Task: estimate the r2SCAN+rVV10 with HSE06 band edges result for monolayer InSe on Ca2N (remark: the sheet didn't stay whole; this method failed a lab check: a barrier's change between two contacts, against spectra).
Answer: electron injection barrier 0.348 eV and hole injection barrier 2.06 eV

Q: What does r2SCAN+rVV10 with HSE06 band edges give for a Ti(0001) coating on antifluorite-type Li₂O(111)?
A: The electron injection barrier is 3.49 eV.

Task: estimate the r2SCAN with HSE06 band edges result for TiSi on SiGe(110).
Answer: electron injection barrier 0.633 eV and hole injection barrier 0.401 eV

Task: estimate the r2SCAN+rVV10 with HSE06 band edges result for the W₅Si₃(100) (I4/mcm)/AlGaN₂(010) (Pmc2₁) [wurtzite (10-10)] interface (remark: this method failed a lab check: a barrier's change between two metals on one substrate).
Answer: electron injection barrier 1.69 eV and hole injection barrier 2.70 eV

Q: What does r2SCAN+rVV10 with HSE06 band edges give for the PdCoO₂(0001) (R3̄m)/Bi₂MgO₆(101) (P4₂/mnm) interface (remark: this method failed a lab check: a barrier's change between two metals on one substrate)?
A: The electron injection barrier is -0.542 eV and the hole injection barrier is 1.61 eV.

Task: estimate the r2SCAN+rVV10 with HSE06 band edges result for the Pd₃Sn(100) (Pm3̄m)/ZrCoBi(100) (F4̄3m) interface (remark: this method failed a lab check: a barrier's change between two metals on one substrate).
Answer: electron injection barrier 0.537 eV and hole injection barrier 0.759 eV

Q: What does r2SCAN with HSE06 band edges give for BeTe(110) contacted by HfB₂ (remark: this method failed a lab check: a barrier's change between two contacts on one III–V crystal; this method failed a lab check: a barrier's change between two nitrides or other such compounds on Si or Ge)?
A: The electron injection barrier is 1.70 eV and the hole injection barrier is 0.712 eV.

Task: estimate the r2SCAN+rVV10 with HSE06 band edges result for the BiTi₈O₇(010) (Cmmm)/PbCl₂(001) (Pnma) interface (remark: this method failed a lab check: a barrier's change between two metals on one substrate).
Answer: electron injection barrier 0.617 eV and hole injection barrier 3.64 eV